Task: estimate the LDA result for a Cl substitutional on I in rhombohedral IrTe6I3 (R-3c) (substitution level 1/12).
Answer: computed widest gap in the density of states around EF 0.869 eV and computed HOMO-LUMO gap 0.869 eV

Q: What does r2SCAN+D3(BJ)-ATM give for an Ir substitutional on Ge in chalcopyrite-type ZGP (substitution level 1/8) (remark: doubtful)?
A: The total spin magnetic moment of the cell is 0.961 Bohr magnetons and the largest atomic spin magnetic moment is 0.258 Bohr magnetons.